First-principles data

crystal & case & theory & remark & result \\
\hline
gaseous Ir(EtCp)(CO)2 & name: dicarbonyl(ethylcyclopentadienyl)iridium & ωB97M-V//ωB97X-D3(BJ) & not checked against measurements & VIE 7.46 eV; ionization energy (adiabatic) 7.15 eV; adiabatic electron affinity (EA_a) 0.04 eV; anion vertical detachment energy 1.03 eV \\
hydrolytic cleavage of the silicon–oxygen bond of the SiO$_2$ model compound Si(OH)F$_2$-OSiH$_3$ facilitated by aqueous H$_3$PO$_4$ & 3 additional explicit water molecules, 1 M etchant, associative mechanism & DLPNO-CCSD(T)/CBS//B3LYP-D4 plus ωB97M-V/SMD solvation & this method missed its lab check; in ωB97M-V/SMD it lies below a neighboring minimum, so is no barrier from that side & relative Gibbs energy of the third transition state (hydrogen transfer, 25 °C, separated reactants = 0) 52.7 kJ mol⁻¹ \\
β-Si3N4(0001) with 6.0 NH2 and 6.0 NH per nm² & F atom (in ClF, which has no bond to the surface; bonded to Cl; accepting an H bond from N) of reacted ClF3 (split into ClF2 (with no bond to the surface) and F (on N)), coverage 0.67 per nm² & r2SCAN+rVV10 & other products may be lower & bond distance R(F–Cl) 1.76 Å; H···acceptor distance of the hydrogen bond accepted from N 2.07 Å; height relative to the topmost heavy atom of the surface before adsorption 2.4 Å \\
gaseous Co(CO)(NO)(NCMe) & name: (acetonitrile)(carbonyl)(nitrosyl)cobalt & ωB97M-V//ωB97X-D3(BJ) & spin-contaminated; the ion is at best metastable & Co(3d) character of the attached electron's orbital at the anion's equilibrium geometry 65 %; C(2p) character of the attached electron's orbital at the anion's equilibrium geometry 17 %; N(2p) character of the attached electron's orbital at the anion's equilibrium geometry 7 %; excess-electron orbital weight outside the occupied free-atom shells (relaxed anion) 6 %; RMS radius of the excess-electron orbital in the relaxed anion 1.6 Å \\
Si-terminated tetragonal MoSi$_2$(112) surface with one Si atom at 0.5 Å depth replaced by Pd & - & RPBE on rescaled rev-vdW-DF2 geometries & the same calculation in rev-vdW-DF2 missed its lab check on pure metals & ΔE$_{sub}$ (Pd from Pd(s), Si to Si(s)) -0.22 eV; seg. energy (ref. like site at depth 4.4 Å, negative favors this site) -2.44 eV \\
α-cristobalite SiO2(101) with 4.9 Cl per nm² & full inhibitor layer of aniline (bound by aniline + Cl* → C6H6N* + HCl), 1.63 nm² cell, 4.9 molecules per nm² & r2SCAN+rVV10 & this layer may not form & mean d_N-Si at the adsorbate-surface interface 1.71 Å; mean charge of a molecule's largest adsorbed fragment from Bader analysis -0.80 e; change in the cell's dipole moment from the uninhibited surface (positive if its positive end points outward) 0.87 e Å \\
pristine NiSi(010) in the Pnma setting with b as the smallest lattice parameter & Cl atom (in ClSi; bonded to Si) of reacted SiCl2 (split into ClSi (on Ni and Si) and Cl (on Si)), adsorbed at an areal density of 0.89/nm² & r2SCAN ΔSCF on r2SCAN+rVV10 geometries & its lab check passed, but had no case like this; the thin slab distorts; the surface is metastable, as it has a lower form; other products may be lower & Cl 2p3/2 core-electron binding energy (CEBE) from E$_F$ on a scale anchored to one measured line 198.52 eV \\
amorphous In-Ga mixed oxide with a molar In-to-Ga ratio of 3:1 & O atom (bonded to 3 In at 2.01 to 2.11 Å), pristine structure from quench run 2 & r²SCAN & such values missed their lab check; a learned potential made the glass; the sign means little, as η is near 1 & ¹⁷O quadrupolar coupling constant C_Q 4.36 MHz; EFG tensor asymmetry 0.99 \\